Simulation summary

When RuAl₂ in Pnma is calculated with DFT (PBEsol), the density of states N(E) averaged over approximately E_F ± 0.4 eV is 0.384 states/eV per atom, the G_VRH is 88.00 GPa, the Young's modulus (Voigt–Reuss–Hill average) is 225.8 GPa, the E − E(Fddd) is 92.57 meV/atom, the Voigt-Reuss-Hill Poisson ratio ν_VRH is 0.283 and the speed of sound (longitudinal, polycrystalline) is 6.840 km/s.
We ran MACE-MPA-0 (machine-learned potential) on HfZr₂S₆ in P3̄m1 and found that its mean atomic volume is 18.4 Å3/atom.
When Mg₃HgS₂Se₂ in R3m is calculated with DFT (PBEsol), the mean atomic volume is 25.0 Å3/atom.
When U₂NiZnSn₂ in P6̄m2 (+1% (0001) biaxial strain) is calculated with DFT (r2SCAN), the mean atomic volume is 20.4 Å3/atom.
We ran MACE-MPA-0+D3(BJ) (machine-learned potential) on W₃MoSe₄Te₄ in Cm (+2% strain applied along the [100] axis) and found that its strain energy E_s is 1.485 meV/atom and its uniaxial stress (tension positive) is 1.010 GPa.
When Ni₉InSn₂ in P4/mmm is calculated with MS-PBEl, the total magnetic moment per atom is 0.12 Bohr magnetons per atom.
When PdCu₄Ni₂ in P1̄ is calculated with hybrid DFT (HSE06), the computed energy gap is 0.00 eV.
We ran DFT-LDA on Mg₆Te₅Se in C2/m (-1.2% strain applied along the [010] axis) and found that its computed minimum direct band gap is 0.514 eV.
When CS₂ in P4₂/mnm (at 1.5 GPa) is calculated with rVV10, the minimum optical phonon frequency ω_min at the Γ point (imaginary modes negative) is 75.23 cm-1.
We ran PET-MAD-S 1.6 (machine-learned potential) on Mo₃Au₂ in I4/mmm (fixed Nb₃Au₂ cell) and found that its elastic stiffness c44 is 67.21 GPa, its Voigt-Reuss-Hill Poisson ratio ν_VRH is 0.331, its speed of sound (longitudinal, polycrystalline) is 3.869 km/s, its speed of sound (shear waves, polycrystal) is 1.947 km/s and its θ_D from the mean sound velocity is 249.0 K.
When C15 PuPt₂ is calculated with SOGGA, the elastic stiffness c44 is 109.0 GPa, the maximum local spin moment is 5.083 μB, the Voigt-Reuss-Hill Poisson ratio ν_VRH is 0.292, the speed of sound (longitudinal, polycrystalline) is 4.102 km/s, the speed of sound (shear waves, polycrystal) is 2.224 km/s and the θ_D from the mean sound velocity is 282.1 K.
We ran DFT-LDA on hexagonal C40 TiSi₂ (+1% (101̄0) biaxial strain) and found that its density of states N(E) averaged over approximately E_F ± 0.2 eV is 0.404 states/eV per atom, its strain energy E_s is 3.423 meV/atom and its direction-averaged in-plane stress σ_ip (positive for tension) is 4.081 GPa.
We ran DFT (PBEsol) on CoPd₅ in R32 and found that its density of states N(E) averaged over approximately E_F ± 0.2 eV is 1.356 states/eV per atom, its spin polarisation in the vicinity of the Fermi level is -65.82 % and its maximum local spin moment is 2.160 μB.
We ran DFT (PBEsol) on MgSe in I4̄3m and found that its mean atomic volume is 33.0 Å3/atom.
We ran DFT (r2SCAN) on ScGa₂Al₂ in I4/mmm (remark: doubtful: two programs disagree under PBEsol) and found that its density of states N(E) averaged over approximately E_F ± 0.2 eV is 0.445 states/eV per atom.
When K₂AlInSb₂ in Cm is calculated with DFT (r2SCAN), the mean atomic volume is 34.7 Å3/atom.